Li_In in ordered In0.75Al0.25As (P-43m, No. 215) (ordered alloy) was studied in r2SCAN+rVV10 with HSE06 band edges (remark: spin-orbit coupling matters here, and is left out), where its transition level above valence band (-1/-2) equals 0.31 eV and its transition level below conduction band (-1/-2) equals 0.72 eV.
Al(N(CH3)2)3 adsorbed on Al/Ni-terminated NiAl(110) precovered with 3.7 PF3 per nm² (surface cell area 1.64 nm²) was studied in rev-vdW-DF2 (remark: this method missed its lab check on clean surfaces; the layer rearranges into a higher form than its reference, and a lower one may exist), where its adsorption energy (negative if bound) equals -1.31 eV and its change in adsorption energy from the clean surface (positive if weaker) equals 1.26 eV.